Computed values

At the ωB97M-V//ωB97X-D3(BJ) level, the gas-phase dissociation HfCp(OMe)⁺ → HfCp⁺ + OCH3 (remark: not checked against measurements; a ground state's spin is unsure; spin-contaminated) shows a D(0 K) of 5.26 eV.
At the ωB97M-V//ωB97X-D3(BJ) level, the gas-phase dissociation VBr2⁻ → VBr + Br⁻ (remark: not checked against measurements) shows a D(0 K) of 2.53 eV.
At the ωB97M-V//ωB97X-D3(BJ) level, the gas-phase dissociation RuI2(CO)3⁺ (rearranged) → RuI2(CO)2⁺ + CO (remark: not checked against measurements) shows a D(0 K) of 1.55 eV.
At the ωB97M-V//ωB97X-D3(BJ) level, the gas-phase dissociation SbH2(SiMe3)⁻ → SbH2⁻ + SiMe3 (remark: not checked against measurements; the ion is at best metastable) shows a D(0 K) of 0.83 eV.
According to ωB97M-V//ωB97X-D3(BJ), the gas-phase dissociation W(vinyl)F5⁻ → WF5 + C2H3⁻ (remark: not checked against measurements) has a D(0 K) of 4.70 eV.
At the ωB97M-V//ωB97X-D3(BJ) level, RuCl2(CO)3⁺ → CO⁺ + RuCl2(CO)2 (gas phase) (remark: not checked against measurements) shows a D(0 K) of 6.17 eV.
According to ωB97M-V//ωB97X-D3(BJ), the gas-phase dissociation Et2S⁺ → CH3CH2SCH2CH2 + H⁺ (parent molecule: diethyl sulfide) (remark: not checked against measurements) has a D(0 K) of 9.39 eV.
At the ωB97M-V//ωB97X-D3(BJ) level, the gas-phase dissociation NiCl2(OMe2)⁺ → NiCl(OMe2) + Cl⁺ (remark: not checked against measurements; the double hybrid and the other functionals disagree; a ground state's spin is unsure; spin-contaminated) shows a D(0 K) of 6.56 eV.
At the ωB97M-V//ωB97X-D3(BJ) level, the gas-phase dissociation InEtCl⁺ → InEt⁺ + Cl (remark: not checked against measurements) shows a D(0 K) of 3.04 eV.
According to ωB97M-V//ωB97X-D3(BJ), Mo(CO)5(PF3)⁺ → PF3⁺ + Mo(CO)5 (gas phase) (remark: not checked against measurements; far from the other functionals) has a D(0 K) of 4.95 eV.
According to ωB97M-V//ωB97X-D3(BJ), the gas-phase dissociation Mn(EtCp)2⁺ → Mn(EtCp) + EtCp⁺ (remark: not checked against measurements; far from the other functionals; a ground state's spin is unsure) has a D(0 K) of 5.05 eV.
At the ωB97M-V//ωB97X-D3(BJ) level, W(CO)2(N2)⁺ → CO⁺ + W(CO)(N2) (gas phase) (remark: not checked against measurements; unsure, as CCSD(T) disagrees; a ground state's spin is unsure) shows a D(0 K) of 9.50 eV.